optB88-vdW//rev-vdW-DF2 predicts that the reaction Ir(C2H4)2(Cp)* → Ir(C2H4)2* + (Cp)* on Ir(211) (remark: the same calculation in rev-vdW-DF2 missed its lab check; an adsorbate's ring lies on the surface, and has nearly left its metal; the saddle has no imaginary mode on a rigid slab; it probably has a faster way to split) has an Ea from the adsorbed reactant of 0.03 eV.

rev-vdW-DF2 predicts that the reaction SiH3Cl* → SiH2Cl* + H* on Si-terminated NbSi2(10-12) precovered with 3.9 N(CH3)2 per nm² (1.53 nm² cell) (remark: this method missed its lab check on clean surfaces' barriers; an adsorbed state may be short-lived; the layer rearranges into a higher form than its reference, and a lower one may exist) has an Ea from the adsorbed reactant of 0.13 eV.

RPBE//rev-vdW-DF2 gives SiH3CH3* → CH3* + SiH3* on iPr-amd-precovered (1.3 nm⁻²) Ni/Si-terminated NiSi(111) (1.54 nm² cell, iPr-amd: N,N'-diisopropylacetamidinate) (remark: an adsorbed state may be short-lived; only an estimate, as no saddle converged; the reactant is unbound in this method, so this means little) an Ea from the adsorbed reactant of 1.64 eV.

optB88-vdW//rev-vdW-DF2 predicts that the reaction Mo(cyclo[CCHCHCHCH])(Cp)* → Mo(Cp)* + cyclo[CCHCHCHCH]* on Mo/Si-terminated tetragonal MoSi2(110) (remark: the same calculation in rev-vdW-DF2 missed its lab check; an adsorbate's ring lies on the surface, and has nearly left its metal; the saddle has no imaginary mode on a rigid slab) has an Ea from the adsorbed reactant of 0.81 eV.

RPBE//rev-vdW-DF2 predicts that the reaction MoH2Cp2* → MoH2(cyclo[CCHCHCHCH])(Cp)* + H* on Mo(321) precovered with 10.8 NH per nm² (1.67 nm² cell) (remark: a pose with a barely broken bond is lower; an adsorbed state may be short-lived; the reactant is unbound in this method, so this means little) has an Ea from the adsorbed reactant of 3.00 eV.

rev-vdW-DF2 predicts that the conversion of adsorbed Ru(acac)3 into adsorbed Ru(acac)2 plus adsorbed acac on Ru(10-15) covered beforehand with 5.9 NH per nm² (1.69 nm² cell, acac: acetylacetonate) (remark: this method missed its lab check on clean surfaces' barriers; the layer rearranges into a higher form than its reference, and a lower one may exist; the search may have missed a lower arrangement of the layer) has an Ea from the adsorbed reactant of 0.34 eV and a transition-state energy relative to the gas-phase reactant of -2.18 eV.

RPBE//rev-vdW-DF2 gives cyclo[CH2CHCHCH2CHCHCHCH]* + * → cyclo[CH2CHCHCHCHCHCHCH]* + H* over Rh(100) an Ea from the adsorbed reactant of 0.61 eV and a transition-state energy relative to the gas-phase reactant of -0.95 eV.

optB88-vdW//rev-vdW-DF2 gives dissociation of adsorbed SiH4 into adsorbed SiH3 and adsorbed H on Ni-terminated δ-Ni2Si(100), axes ordered b < a < c, at a PF3 precoverage of 2.9 nm⁻² (1.05 nm² cell) (remark: the same calculation in rev-vdW-DF2 missed its lab check on clean surfaces' barriers) an Ea from the adsorbed reactant of 0.03 eV, a transition-state energy relative to the gas-phase reactant of -1.52 eV and a ΔΔE_TS (covered − clean, each vs. gas phase) of -0.07 eV.

RPBE//rev-vdW-DF2 gives H loss from BH2OCH(CH2N(CH3)2)(CH3)* to give BHOCH(CH2N(CH3)2)(CH3)* + H* on the Ni(111) facet (remark: a lower, chelated state may have been missed) an Ea from the adsorbed reactant of 0.02 eV.

rev-vdW-DF2 gives the reaction Cu(vtms)* → Cu* + vtms* on Al/Cu-terminated η2-CuAl(001) (axes b < c < a) (vtms: vinyltrimethylsilane, SiC5H12) (remark: this method missed its lab check; DFT didn't follow the whole path) an Ea from the adsorbed reactant of 0.42 eV.

rev-vdW-DF2 predicts that MoO2Cl* → MoO2* + Cl* on O-precovered, Si-terminated Mo3Si(110) (8.9 O/nm²) (1.35 nm² cell) (remark: this method missed its lab check on clean surfaces' barriers; the surface itself rearranges; the layer rearranges into a higher form than its reference, and a lower one may exist; the layer has a lower arrangement that the search missed) has an Ea from the adsorbed reactant of 0.96 eV.

r²SCAN+rVV10//rev-vdW-DF2 gives the reaction W(CH3)6* → W(CH2)(CH3)5* + H* on Si-terminated tetragonal WSi2(112) precovered with 3.2 N(CH3)2 per nm² (1.24 nm² cell) (remark: the same calculation in rev-vdW-DF2 missed its lab check on clean surfaces' barriers) an Ea from the adsorbed reactant of 1.56 eV and a transition-state energy relative to the gas-phase reactant of 0.90 eV.

RPBE//rev-vdW-DF2 gives the reaction Cu(hfac)(vtms)* → Cu(CF3C(O)CC(CF3)O)(vtms)* + H* on Al-terminated θ-CuAl2(001) precovered with 1.6 hfac per nm² (1.83 nm² cell, hfac: hexafluoroacetylacetonate, vtms: vinyltrimethylsilane, SiC5H12) (remark: the surface itself rearranges; the layer rearranges into a higher form than its reference, and a lower one may exist; the reactant is unbound in this method, so this means little) an Ea from the adsorbed reactant of 2.80 eV.

r²SCAN+rVV10//rev-vdW-DF2 gives Al(CH3CH(CH2)CH3)* → Al* + CH3CH(CH2)CH3* on Al-terminated Ni2Al3(10-11) (remark: the same calculation in rev-vdW-DF2 missed its lab check) an Ea from the adsorbed reactant of 0.96 eV.

r²SCAN+rVV10//rev-vdW-DF2 predicts that the reaction Si2H6* → 2 SiH3* on Si-terminated C54-TiSi2(111) precovered with 10.3 CH3 per nm² (1.36 nm² cell) (remark: the same calculation in rev-vdW-DF2 missed its lab check on clean surfaces' barriers; the surface itself rearranges; the layer rearranges into a lower form than its reference; an adsorbed state may be short-lived; the layer has a lower arrangement that the search missed; the barrier may be too high, as the path starts above the reactants' lowest state; the program warned about an electronic state; counts from the reactant's rearranged layer; the top may be too high, as its layer is in a higher form than the reactant's; may include a further rebuilding of the surface; the barrier may be too low, as DFT didn't follow the whole path) has an Ea from the adsorbed reactant of 3.57 eV.

RPBE//rev-vdW-DF2 predicts that the reaction Al(C2H5)F2* → Al(C2H5)F* + F* on Al-terminated NiAl(100) has an Ea from the adsorbed reactant of 0.32 eV and a transition-state energy relative to the gas-phase reactant of -1.51 eV.

rev-vdW-DF2 gives the surface reaction Mo(NH)(PF3)4(ads) → Mo(NH)(PF3)3(ads) + PF3(ads) on Mo/N-terminated β-Mo2N(001) (remark: this method missed its lab check; a bond is so stretched that an adsorbate may be little more than its pieces; further bonds break past the saddle; the top lies below the separated reactants or products) an Ea from the adsorbed reactant of -0.01 eV.

RPBE//rev-vdW-DF2 gives COH* → CO* + H* on D0₂₃-ZrAl3(110), Al-terminated an Ea from the adsorbed reactant of 0.54 eV.

r²SCAN+rVV10//rev-vdW-DF2 gives the reaction SiH2I2* → SiH2I* + I* on Si-terminated NiSi2(111) precovered with 6.1 I per nm² (1.15 nm² cell) (remark: the same calculation in rev-vdW-DF2 missed its lab check on clean surfaces' barriers) an Ea from the adsorbed reactant of 0.76 eV, a reverse reaction barrier with respect to separately adsorbed products of 0.87 eV and a transition-state energy relative to the gas-phase reactant of 0.12 eV.

optB88-vdW//rev-vdW-DF2 gives the reaction Ta(CH3O)4(NH2)* → Ta(CH3O)3(NH2)* + CH3O* on N-terminated ε-TaN(10-11) (remark: the same calculation in rev-vdW-DF2 missed its lab check; a bond is so stretched that an adsorbate may be little more than its pieces) an Ea from the adsorbed reactant of 0.04 eV.

optB88-vdW//rev-vdW-DF2 gives CCHCH2O* dissociation to CCHCHO* + H* at the (111) surface of platinum (remark: the same calculation in rev-vdW-DF2 missed its lab check) an Ea from the adsorbed reactant of 0.50 eV.

optB88-vdW//rev-vdW-DF2 gives the surface reaction cyclo[CH2CH2CH2CH2CHCH](ads) → cyclo[CH2CH2CH2CHCHCH](ads) + H(ads) on Ti5Si3(0001) with mixed Si/Ti termination (remark: the same calculation in rev-vdW-DF2 missed its lab check; the program warned about an electronic state) an Ea from the adsorbed reactant of 0.61 eV and a transition-state energy relative to the gas-phase reactant of -1.16 eV.

rev-vdW-DF2 predicts that the reaction HfF4* → HfF3* + F* on Hf/N-terminated HfN(100) (remark: this method missed its lab check) has an Ea from the adsorbed reactant of 1.23 eV and a transition-state energy relative to the gas-phase reactant of -2.00 eV.

RPBE//rev-vdW-DF2 gives the reaction Co(iPr-amd)2* → Co(CH3CH(CH3)NC(CH2)NCH(CH3)CH3)(iPr-amd)* + H* on Si-terminated CoSi2(111) precovered with 6.1 H per nm² (1.49 nm² cell, iPr-amd: N,N'-diisopropylacetamidinate) (remark: may be bound too weakly, as this method favours another spin; the reactant is unbound in this method, so this means little) an Ea from the adsorbed reactant of 1.01 eV.